Relaxed structures from a DFT study of these cases:
- a Ga vacancy with added 2 H near the interface of SiO2 on the polar faces of GaN
- a Ga vacancy near the interface of SiO2 on the polar faces of GaN

They can include metastable forms and reference structures, such as a clean host or a free molecule. Learned potentials proposed many of the starting structures, and made any amorphous part.

A periodic cell (Ga78H8N75O73Si33, net moment 1 μB), relaxed in r2SCAN:
267
Lattice="11.4786 0 0 -0.4415 11.4701 0 0.483 -0.349 25.1699" pbc="T T T"
N 2.292 8.859 0.426
N 8.451 7.212 0.503
N 4.586 11.123 0.594
N 9.372 4.191 0.692
N 6.242 4.89 0.737
N 3.213 5.743 0.707
N 0.105 6.489 0.706
N 5.403 8.021 0.676
N 1.877 0.471 0.839
N 0.998 3.477 0.842
N 10.698 9.572 0.818
N 7.714 10.363 0.833
N 10.305 1.197 0.9
N 7.19 1.935 0.888
N 4.101 2.734 0.955
Ga 4.063 9.357 1.207
Ga 3.708 0.894 1.338
Ga 8.007 5.442 1.261
Ga 1.868 7.071 1.252
Ga 10.243 7.744 1.251
Ga 7.19 8.558 1.317
Ga 1.016 10.1 1.309
Ga 6.752 0.123 1.376
Ga 8.968 2.441 1.433
Ga 2.752 4.005 1.427
Ga 11.112 4.749 1.357
Ga 4.989 6.212 1.361
Ga 0.553 1.713 1.497
Ga 5.871 3.194 1.515
Ga 9.444 10.898 1.491
N 8.052 5.504 3.247
N 1.882 7.053 3.234
N 10.237 7.783 3.239
N 4.078 9.328 3.208
N 6.745 0.129 3.333
N 3.664 0.903 3.319
N 11.136 4.731 3.315
N 4.976 6.262 3.302
N 7.179 8.543 3.267
N 1.005 10.081 3.271
N 0.57 1.685 3.417
N 8.942 2.445 3.385
N 5.859 3.196 3.428
N 2.754 3.984 3.359
N 9.405 10.852 3.412
Ga 3.2 5.779 3.929
Ga 0.105 6.531 3.9
Ga 8.492 7.27 3.939
Ga 5.406 8.058 3.906
Ga 2.33 8.822 3.909
Ga 10.727 9.547 3.946
Ga 4.535 11.096 3.938
Ga 1.901 0.385 3.958
Ga 10.276 1.174 4.024
Ga 7.182 1.907 4.005
Ga 4.073 2.69 3.994
Ga 0.988 3.482 3.993
Ga 9.364 4.248 3.961
Ga 6.31 5.002 3.964
Ga 7.623 10.318 3.972
N 1.887 0.384 5.914
N 7.167 1.92 5.943
N 4.071 2.704 5.949
N 0.99 3.465 5.926
N 9.363 4.248 5.913
N 6.303 5.004 5.909
N 3.212 5.768 5.873
N 0.114 6.527 5.875
N 8.487 7.28 5.896
N 5.41 8.06 5.879
N 2.326 8.831 5.87
N 10.732 9.559 5.9
N 7.619 10.321 5.92
N 4.538 11.11 5.9
N 10.276 1.163 5.97
Ga 3.644 0.903 6.545
Ga 8.933 2.455 6.537
Ga 11.14 4.735 6.527
Ga 4.978 6.284 6.518
Ga 1.895 7.04 6.493
Ga 10.248 7.791 6.543
Ga 4.09 9.329 6.497
Ga 6.753 0.129 6.563
Ga 0.584 1.674 6.562
Ga 5.855 3.224 6.552
Ga 2.743 4.003 6.551
Ga 8.046 5.518 6.592
Ga 7.167 8.546 6.628
Ga 0.999 10.083 6.565
Ga 9.393 10.816 6.553
N 4.934 6.061 8.443
N 1.925 7.039 8.427
N 6.77 0.138 8.523
N 3.64 0.907 8.502
N 0.605 1.663 8.521
N 8.925 2.454 8.467
N 5.85 3.222 8.506
N 2.711 4.006 8.499
N 11.143 4.71 8.474
N 10.257 7.787 8.498
N 7.184 8.552 8.535
N 4.062 9.383 8.469
N 1.017 10.086 8.548
N 9.426 10.811 8.503
N 8.038 5.505 8.561
H 4.841 8.752 8.693
Ga 10.264 1.163 9.016
Ga 0.147 6.518 8.999
Ga 7.177 1.937 9.132
Ga 4.051 2.732 9.062
Ga 9.376 4.222 9.13
Ga 2.319 8.78 9.136
Ga 4.558 11.162 9.117
Ga 1.906 0.392 9.22
Ga 0.969 3.451 9.185
Ga 3.185 5.771 9.199
Ga 8.451 7.313 9.193
Ga 10.735 9.537 9.194
Ga 7.649 10.28 9.168
Ga 6.299 4.978 9.258
H 5.683 7.924 10.439
N 10.243 1.182 10.896
N 3.997 2.752 10.95
N 0.243 6.512 10.867
N 7.137 1.942 11.085
N 9.365 4.202 11.071
N 3.241 5.762 11.12
N 2.395 8.787 11.081
N 7.755 10.351 11.136
N 4.552 11.14 11.1
N 0.909 3.423 11.212
N 8.52 7.266 11.195
N 10.806 9.482 11.245
N 1.939 0.399 11.283
N 6.228 4.946 11.269
N 5.521 8.03 11.452
Ga 4.137 9.342 11.475
Ga 11.114 4.836 11.61
Ga 6.821 0.144 11.71
Ga 3.756 1.038 11.737
Ga 0.442 1.566 11.707
Ga 8.933 2.413 11.668
Ga 5.733 3.102 11.727
Ga 10.363 7.59 11.656
Ga 9.551 10.904 11.676
Ga 2.723 3.985 11.798
Ga 8.035 5.447 11.78
Ga 1.903 6.993 11.796
Ga 1.106 10.027 11.909
Ga 4.916 6.207 12.033
Ga 7.351 8.624 11.974
O 10.651 6.028 13.064
O 10.965 0.323 13.193
O 4.896 2.035 13.21
H 2.742 3.945 13.324
H 1.694 6.947 13.305
O 8.951 2.001 13.435
O 6.204 11.267 13.447
O 8.197 5.3 13.571
O 1.502 9.762 13.651
O 4.806 6.312 13.848
O 7.471 8.939 13.76
Si 9.835 0.939 14.261
Si 9.621 5.577 14.252
Si 7.092 10.365 14.441
Si 4.972 2.428 14.812
O 8.499 11.154 14.781
O 6.077 3.634 14.872
O 3.192 8.081 14.909
Si 2.404 9.495 14.944
O 10.15 4.253 14.986
O 3.559 10.648 14.965
Si 3.931 6.663 15.16
O 3.522 2.927 15.325
O 9.635 6.832 15.276
O 2.797 5.498 15.367
O 10.601 1.684 15.473
O 5.44 1.206 15.749
O 0.992 3.5 15.708
O 6.111 10.251 15.74
Si 10.903 3.206 15.953
Si 2.502 4.018 15.953
O 7.376 5.847 16.032
Si 4.742 11.088 15.99
Si 6.79 4.317 16.164
O 1.539 9.562 16.295
Si 8.529 6.947 16.439
O 4.784 6.79 16.571
O 7.916 3.299 16.71
O 8.194 8.523 16.663
O 10.505 9.875 16.856
O 5.632 4.441 17.299
O 10.36 3.343 17.491
O 2.66 4.077 17.538
Si 0.5 9.594 17.506
Si 9.028 9.651 17.493
O 4.222 10.814 17.495
O 8.116 10.974 17.687
Si 5.28 5.926 17.875
O 9.127 6.465 17.865
Si 8.826 3.2 18.058
O 0.528 8.17 18.3
O 0.919 10.797 18.527
O 6.614 6.425 18.697
O 8.573 1.817 18.837
Si 2.755 4.856 18.933
O 4.078 5.799 18.942
Si 4.873 -0.171 19.027
Si 8.01 0.313 18.998
O 9.381 9.191 19.013
O 6.419 0.275 19.145
O 8.367 4.362 19.102
Si 8.15 5.971 19.065
O 1.465 5.801 19.179
O 3.991 1.168 19.283
Si 1 7.297 19.586
O 2.883 3.66 19.989
O 4.023 10.053 20.008
Si 1.194 -0.142 20.058
O 2.282 8.038 20.234
O 1.645 1.395 20.29
Si 3.121 2.099 20.298
O 8.144 11.069 20.343
Si 9.434 10.102 20.361
O 8.614 6.627 20.457
O 10.691 11.109 20.472
O 11.246 7.13 20.648
Si 2.871 9.372 20.938
O 1.67 10.45 21.052
Si 9.787 7.364 21.299
O 9.5 8.951 21.479
O 3.961 2.192 21.672
O 5.35 0.035 22.324
O 3.245 8.932 22.464
Si 4.835 1.471 22.804
O 9.672 6.753 22.822
O 5.733 8.957 23.392
O 4.916 4.465 23.498
O 11.062 4.583 23.529
O 2.322 5.044 23.549
O 1.118 7.647 23.495
O 6.05 2.234 23.57
O 9.772 2.225 23.609
O 8.362 4.414 23.62
O 6.975 6.562 23.643
O 1.117 1.192 23.718
O 7.787 -0.248 23.79
O 4.277 6.907 23.788
O 8.321 8.636 23.818
Si 2.283 8.703 23.771
Ga 5.6 10.695 23.771
O 9.912 10.653 23.814
O 3.698 1.027 23.944
Ga 0.755 5.898 23.915
Si 8.53 7.05 23.932
O 1.632 10.201 23.863
Si 9.788 3.765 24.037
Ga 6.602 4.004 23.958
Ga 10.852 0.894 24.096
Si 3.773 5.381 24.079
Si 5.735 7.557 24.075
Si 2.305 0.279 24.249
Si 8.445 10.17 24.232
H 7.646 1.555 25.031
H 1.489 3.074 24.988
H 11.124 9.343 24.971
H 4.665 2.412 25.111

A periodic cell (Ga78H8N75O73Si33, charge +1, net moment 2 μB), relaxed in r2SCAN:
267
Lattice="11.4786 0 0 -0.4415 11.4701 0 0.483 -0.349 25.1699" pbc="T T T"
N 2.293 8.854 0.426
N 8.45 7.207 0.506
N 4.586 11.12 0.592
N 9.372 4.188 0.694
N 6.24 4.888 0.74
N 3.213 5.74 0.707
N 0.106 6.486 0.704
N 5.403 8.017 0.677
N 1.877 0.467 0.839
N 0.999 3.475 0.84
N 10.7 9.568 0.817
N 7.715 10.36 0.838
N 10.306 1.195 0.898
N 7.189 1.934 0.888
N 4.101 2.731 0.957
Ga 1.868 7.067 1.244
Ga 10.244 7.74 1.239
Ga 4.063 9.354 1.196
Ga 3.708 0.891 1.326
Ga 11.112 4.746 1.349
Ga 8.005 5.438 1.254
Ga 7.19 8.554 1.31
Ga 1.018 10.096 1.3
Ga 6.751 0.121 1.364
Ga 8.969 2.437 1.425
Ga 2.752 4.002 1.421
Ga 4.988 6.208 1.357
Ga 0.554 1.71 1.488
Ga 5.87 3.192 1.513
Ga 9.448 10.896 1.481
N 8.049 5.5 3.25
N 1.882 7.048 3.233
N 10.24 7.781 3.236
N 4.079 9.324 3.208
N 6.744 0.13 3.33
N 3.665 0.899 3.317
N 11.134 4.728 3.313
N 4.973 6.26 3.307
N 7.179 8.542 3.272
N 1.007 10.077 3.268
N 0.573 1.682 3.414
N 8.941 2.443 3.384
N 5.857 3.195 3.432
N 2.753 3.98 3.359
N 9.41 10.851 3.409
Ga 1.902 0.381 3.948
Ga 3.197 5.773 3.924
Ga 0.106 6.526 3.889
Ga 8.498 7.264 3.918
Ga 5.401 8.056 3.891
Ga 2.33 8.817 3.899
Ga 10.731 9.544 3.932
Ga 7.627 10.326 3.947
Ga 4.535 11.092 3.927
Ga 10.278 1.176 4.012
Ga 7.181 1.906 3.997
Ga 4.071 2.684 3.986
Ga 0.987 3.479 3.984
Ga 9.364 4.245 3.952
Ga 6.307 4.999 3.961
N 1.888 0.379 5.913
N 7.165 1.919 5.942
N 4.067 2.696 5.948
N 0.984 3.462 5.922
N 9.357 4.249 5.912
N 6.294 5.003 5.918
N 3.208 5.759 5.878
N 0.112 6.522 5.873
N 8.493 7.278 5.892
N 5.413 8.051 5.891
N 2.327 8.822 5.867
N 10.735 9.557 5.896
N 7.628 10.332 5.912
N 4.541 11.103 5.898
N 10.277 1.166 5.966
Ga 3.644 0.894 6.54
Ga 8.931 2.455 6.529
Ga 5.848 3.216 6.545
Ga 2.735 3.99 6.543
Ga 11.135 4.731 6.52
Ga 4.963 6.264 6.516
Ga 1.891 7.035 6.488
Ga 10.259 7.791 6.526
Ga 7.182 8.556 6.518
Ga 4.092 9.321 6.496
Ga 9.408 10.824 6.532
Ga 6.748 0.132 6.553
Ga 0.586 1.671 6.553
Ga 8.04 5.512 6.582
Ga 1.004 10.079 6.558
N 1.915 7.032 8.427
N 3.956 9.47 8.436
N 6.767 0.14 8.524
N 3.637 0.9 8.503
N 0.604 1.661 8.518
N 8.916 2.453 8.464
N 5.837 3.23 8.504
N 2.701 3.993 8.494
N 11.129 4.709 8.471
N 4.934 6.179 8.491
N 10.244 7.795 8.491
N 7.265 8.601 8.498
N 1.003 10.087 8.549
N 9.438 10.815 8.491
N 8.015 5.513 8.56
H 5.093 7.121 8.841
H 6.328 8.411 8.846
Ga 10.269 1.176 9.013
Ga 0.139 6.512 8.996
Ga 7.163 1.953 9.131
Ga 4.044 2.729 9.066
Ga 9.364 4.218 9.127
Ga 4.561 11.165 9.147
Ga 1.902 0.392 9.225
Ga 0.96 3.448 9.183
Ga 3.161 5.741 9.19
Ga 8.51 7.269 9.216
Ga 2.297 8.768 9.153
Ga 10.733 9.537 9.21
Ga 7.693 10.382 9.184
Ga 6.269 4.969 9.255
N 10.232 1.179 10.892
N 0.228 6.515 10.863
N 3.985 2.751 10.952
N 7.126 1.945 11.084
N 9.35 4.206 11.068
N 3.227 5.757 11.113
N 2.384 8.783 11.089
N 7.744 10.356 11.13
N 4.543 11.141 11.118
N 0.894 3.424 11.213
N 8.504 7.269 11.186
N 1.929 0.4 11.285
N 6.211 4.946 11.264
N 10.791 9.479 11.255
Ga 4.105 9.358 11.547
Ga 11.1 4.839 11.609
Ga 6.808 0.154 11.725
Ga 0.431 1.567 11.714
Ga 8.924 2.414 11.668
Ga 5.72 3.099 11.737
Ga 10.357 7.585 11.685
N 5.479 8.056 11.705
Ga 9.548 10.909 11.695
Ga 3.744 1.044 11.755
Ga 2.707 3.98 11.803
Ga 8.015 5.444 11.783
Ga 1.891 6.988 11.797
Ga 1.094 10.032 11.918
Ga 4.893 6.185 12.036
Ga 7.345 8.63 11.977
O 10.623 6.055 13.053
O 10.961 0.331 13.193
O 4.889 2.032 13.212
H 2.738 3.942 13.327
H 1.68 6.931 13.306
O 8.941 1.998 13.431
O 6.212 11.261 13.454
O 8.18 5.318 13.569
O 1.512 9.77 13.649
O 7.519 8.954 13.758
O 4.809 6.307 13.857
Si 9.834 0.951 14.269
Si 9.604 5.59 14.255
Si 7.103 10.371 14.455
Si 4.969 2.429 14.821
O 8.505 11.164 14.791
O 6.07 3.639 14.869
O 3.186 8.079 14.897
O 10.151 4.256 14.954
Si 2.406 9.499 14.952
O 3.568 10.644 14.963
Si 3.927 6.671 15.176
O 3.517 2.924 15.328
O 9.63 6.837 15.282
O 2.807 5.495 15.363
O 10.605 1.7 15.467
O 5.446 1.203 15.746
O 0.989 3.517 15.697
O 6.114 10.244 15.741
Si 10.902 3.224 15.947
Si 2.501 4.019 15.96
O 7.375 5.851 16.031
Si 4.746 11.086 15.997
Si 6.783 4.322 16.166
O 1.539 9.566 16.297
Si 8.525 6.951 16.449
O 4.783 6.805 16.577
O 7.909 3.303 16.706
O 8.192 8.528 16.666
O 10.506 9.874 16.855
O 5.621 4.451 17.294
O 10.352 3.368 17.477
O 2.65 4.085 17.542
Si 0.499 9.593 17.511
Si 9.03 9.653 17.5
O 4.224 10.816 17.498
O 8.118 10.976 17.687
Si 5.276 5.933 17.882
O 9.124 6.469 17.871
Si 8.822 3.207 18.055
O 0.53 8.165 18.295
O 0.918 10.794 18.533
O 6.612 6.429 18.699
O 8.583 1.821 18.828
Si 2.751 4.86 18.941
O 4.071 5.807 18.943
Si 4.879 -0.169 19.033
Si 8.015 0.319 18.998
O 9.385 9.194 19.018
O 6.423 0.282 19.142
O 8.358 4.363 19.1
Si 8.147 5.973 19.072
O 1.46 5.801 19.192
O 3.992 1.167 19.29
Si 0.998 7.301 19.589
O 2.892 3.662 19.991
O 4.034 10.05 20.008
Si 1.197 -0.139 20.064
O 2.279 8.046 20.233
O 1.642 1.401 20.288
Si 3.12 2.1 20.301
O 8.149 11.078 20.344
Si 9.435 10.105 20.368
O 8.611 6.626 20.464
O 10.697 11.103 20.486
O 11.243 7.141 20.65
Si 2.876 9.376 20.937
O 1.685 10.463 21.057
Si 9.783 7.369 21.301
O 9.487 8.953 21.486
O 3.953 2.192 21.681
O 5.354 0.038 22.317
O 3.248 8.933 22.464
Si 4.834 1.47 22.803
O 9.676 6.752 22.825
O 5.733 8.953 23.393
O 4.917 4.462 23.499
O 11.064 4.575 23.532
O 1.119 7.642 23.495
O 6.048 2.23 23.577
O 9.764 2.22 23.615
O 8.363 4.418 23.627
O 2.322 5.037 23.552
O 6.974 6.556 23.644
O 1.118 1.191 23.721
O 7.787 -0.25 23.799
O 4.275 6.904 23.789
O 8.317 8.629 23.828
Si 2.284 8.699 23.764
O 9.913 10.646 23.821
Ga 5.601 10.693 23.759
O 3.703 1.016 23.948
Ga 0.755 5.893 23.906
Si 8.529 7.043 23.931
O 1.628 10.195 23.867
Si 9.788 3.761 24.035
Ga 6.603 4.001 23.953
Ga 10.852 0.891 24.088
Si 3.773 5.377 24.076
Si 5.735 7.552 24.071
Si 2.305 0.274 24.245
Si 8.445 10.164 24.233
H 7.642 1.557 25.031
H 1.49 3.072 24.986
H 11.126 9.34 24.969
H 4.67 2.411 25.112

A periodic cell (Ga78H8N75O73Si33, charge +1, net moment 2 μB), relaxed in r2SCAN:
267
Lattice="11.4786 0 0 -0.4415 11.4701 0 0.483 -0.349 25.1699" pbc="T T T"
N 2.292 8.856 0.427
N 8.45 7.208 0.505
N 4.585 11.12 0.594
N 9.372 4.188 0.694
N 6.24 4.888 0.739
N 3.213 5.741 0.707
N 0.106 6.486 0.704
N 5.403 8.018 0.677
N 1.876 0.468 0.84
N 0.999 3.475 0.841
N 10.698 9.569 0.818
N 7.714 10.36 0.839
N 10.305 1.195 0.9
N 7.189 1.933 0.89
N 4.099 2.732 0.956
Ga 1.868 7.069 1.243
Ga 10.244 7.741 1.239
Ga 4.062 9.355 1.198
Ga 3.707 0.891 1.327
Ga 11.112 4.747 1.349
Ga 8.006 5.438 1.252
Ga 7.19 8.554 1.31
Ga 1.016 10.098 1.301
Ga 6.75 0.121 1.367
Ga 8.968 2.438 1.426
Ga 2.751 4.003 1.42
Ga 4.988 6.209 1.355
Ga 0.554 1.711 1.49
Ga 5.87 3.191 1.512
Ga 9.447 10.897 1.482
N 8.051 5.499 3.247
N 1.882 7.051 3.232
N 10.241 7.781 3.236
N 4.077 9.325 3.211
N 6.742 0.128 3.333
N 3.664 0.9 3.318
N 11.135 4.728 3.313
N 4.974 6.26 3.305
N 7.179 8.541 3.272
N 1.005 10.079 3.269
N 0.571 1.684 3.415
N 8.94 2.442 3.385
N 5.856 3.194 3.43
N 2.753 3.981 3.358
N 9.407 10.852 3.411
Ga 1.9 0.383 3.949
Ga 3.196 5.775 3.919
Ga 0.107 6.527 3.889
Ga 8.499 7.263 3.917
Ga 5.401 8.056 3.89
Ga 2.327 8.82 3.901
Ga 10.729 9.545 3.933
Ga 4.532 11.094 3.931
Ga 10.277 1.175 4.013
Ga 7.18 1.905 3.998
Ga 4.071 2.686 3.987
Ga 0.987 3.48 3.985
Ga 9.365 4.244 3.953
Ga 6.309 4.998 3.955
Ga 7.625 10.324 3.95
N 1.885 0.383 5.913
N 7.163 1.915 5.944
N 4.067 2.7 5.949
N 0.987 3.464 5.924
N 9.36 4.245 5.913
N 6.301 5.001 5.91
N 3.207 5.764 5.873
N 0.115 6.522 5.872
N 8.497 7.274 5.89
N 5.41 8.057 5.891
N 2.323 8.828 5.869
N 10.732 9.558 5.895
N 7.623 10.326 5.916
N 4.535 11.104 5.903
N 10.275 1.164 5.968
Ga 3.64 0.9 6.543
Ga 8.93 2.452 6.53
Ga 5.849 3.219 6.544
Ga 2.738 3.998 6.545
Ga 11.137 4.731 6.521
Ga 4.969 6.272 6.5
Ga 1.892 7.039 6.488
Ga 10.262 7.79 6.525
Ga 7.183 8.547 6.519
Ga 4.08 9.328 6.493
Ga 9.403 10.821 6.535
Ga 6.743 0.128 6.555
Ga 0.584 1.674 6.554
Ga 8.045 5.509 6.582
Ga 0.997 10.085 6.559
N 4.927 6.057 8.442
N 1.922 7.043 8.428
N 6.754 0.126 8.527
N 3.636 0.899 8.505
N 0.599 1.664 8.519
N 8.914 2.447 8.465
N 5.84 3.224 8.504
N 2.703 4.001 8.497
N 11.134 4.709 8.472
N 10.263 7.793 8.489
N 7.278 8.564 8.5
N 4.021 9.384 8.472
N 0.995 10.095 8.548
N 9.42 10.805 8.494
N 8.031 5.506 8.561
H 4.673 8.662 8.775
H 6.382 8.243 8.859
Ga 10.264 1.167 9.013
Ga 0.152 6.511 8.998
Ga 7.165 1.939 9.134
Ga 4.041 2.726 9.064
Ga 9.372 4.209 9.13
Ga 2.279 8.79 9.148
Ga 4.541 11.153 9.14
Ga 1.897 0.397 9.224
Ga 0.96 3.45 9.187
Ga 3.171 5.764 9.197
Ga 8.543 7.257 9.216
Ga 10.732 9.542 9.206
Ga 7.674 10.359 9.186
Ga 6.293 4.967 9.27
N 10.23 1.175 10.893
N 0.232 6.513 10.865
N 3.987 2.753 10.952
N 7.126 1.94 11.085
N 9.355 4.202 11.071
N 3.231 5.763 11.118
N 2.382 8.788 11.085
N 7.739 10.35 11.131
N 4.536 11.137 11.116
N 0.896 3.423 11.215
N 8.51 7.266 11.188
N 1.927 0.402 11.285
N 6.219 4.944 11.272
N 10.79 9.479 11.255
Ga 11.104 4.838 11.613
Ga 4.095 9.362 11.578
Ga 6.802 0.148 11.723
Ga 0.429 1.566 11.715
Ga 8.924 2.41 11.67
Ga 5.721 3.097 11.739
Ga 10.362 7.584 11.688
N 5.475 8.061 11.721
Ga 9.544 10.906 11.693
Ga 3.742 1.045 11.751
Ga 2.71 3.982 11.801
Ga 8.024 5.441 11.789
Ga 1.892 6.995 11.798
Ga 1.091 10.034 11.918
Ga 4.897 6.187 12.038
Ga 7.347 8.625 11.979
O 10.629 6.054 13.056
O 10.96 0.329 13.193
O 4.894 2.032 13.212
H 2.74 3.952 13.326
H 1.683 6.938 13.307
O 8.94 1.997 13.433
O 6.209 11.249 13.451
O 8.187 5.315 13.574
O 1.522 9.771 13.646
O 7.523 8.949 13.76
O 4.814 6.305 13.861
Si 9.833 0.949 14.27
Si 9.612 5.589 14.259
Si 7.104 10.365 14.456
Si 4.974 2.428 14.821
O 8.503 11.162 14.791
O 6.075 3.639 14.87
O 3.192 8.079 14.897
O 10.161 4.256 14.958
Si 2.409 9.498 14.952
O 3.571 10.644 14.965
Si 3.93 6.67 15.179
O 3.522 2.923 15.326
O 9.636 6.837 15.285
O 2.809 5.494 15.362
O 10.606 1.698 15.468
O 5.452 1.202 15.745
O 0.995 3.51 15.701
O 6.115 10.241 15.742
Si 10.907 3.22 15.949
Si 2.506 4.017 15.96
O 7.377 5.853 16.031
Si 4.749 11.086 15.999
Si 6.788 4.324 16.166
O 1.539 9.563 16.295
Si 8.528 6.952 16.45
O 4.783 6.804 16.581
O 7.915 3.305 16.706
O 8.194 8.529 16.664
O 10.508 9.875 16.856
O 5.626 4.45 17.294
O 10.357 3.364 17.48
O 2.658 4.084 17.541
Si 0.501 9.593 17.511
Si 9.032 9.654 17.499
O 4.226 10.817 17.499
O 8.119 10.977 17.687
Si 5.279 5.931 17.884
O 9.127 6.47 17.872
Si 8.826 3.207 18.056
O 0.532 8.167 18.298
O 0.922 10.796 18.53
O 6.615 6.429 18.7
O 8.582 1.821 18.828
Si 2.754 4.859 18.941
O 4.076 5.805 18.946
Si 4.88 -0.169 19.034
Si 8.016 0.319 18.999
O 9.385 9.193 19.017
O 6.425 0.281 19.143
O 8.363 4.364 19.101
Si 8.15 5.973 19.073
O 1.464 5.803 19.187
O 3.994 1.168 19.292
Si 1.001 7.3 19.59
O 2.891 3.662 19.993
O 4.033 10.051 20.009
Si 1.198 -0.139 20.061
O 2.281 8.043 20.237
O 1.642 1.401 20.286
Si 3.12 2.1 20.302
O 8.15 11.076 20.344
Si 9.437 10.104 20.366
O 8.613 6.626 20.465
O 10.697 11.105 20.48
O 11.246 7.136 20.65
Si 2.876 9.377 20.938
O 1.683 10.462 21.055
Si 9.787 7.368 21.301
O 9.493 8.953 21.485
O 3.95 2.191 21.683
O 5.359 0.039 22.315
O 3.248 8.939 22.467
Si 4.834 1.469 22.803
O 9.676 6.753 22.825
O 5.735 8.955 23.392
O 4.919 4.467 23.496
O 11.064 4.574 23.532
O 1.121 7.641 23.494
O 6.045 2.232 23.578
O 9.764 2.22 23.614
O 8.363 4.418 23.628
O 2.323 5.037 23.552
O 6.974 6.558 23.644
O 1.119 1.193 23.721
O 7.787 -0.248 23.801
O 4.274 6.908 23.79
O 8.318 8.631 23.827
Si 2.282 8.701 23.765
O 9.913 10.648 23.821
Ga 5.602 10.694 23.759
O 3.705 1.008 23.948
Ga 0.755 5.893 23.906
Si 8.53 7.045 23.93
O 1.621 10.194 23.869
Si 9.788 3.761 24.035
Ga 6.603 4.001 23.953
Ga 10.853 0.892 24.088
Si 3.773 5.379 24.075
Si 5.734 7.554 24.071
Si 2.304 0.274 24.246
Si 8.445 10.166 24.234
H 7.643 1.554 25.033
H 1.489 3.072 24.986
H 11.124 9.343 24.971
H 4.668 2.412 25.111
